Calculated properties

Ge2Sb2Se5 [Cm] by r2SCAN meta-GGA => heat of formation -0.2 eV per atom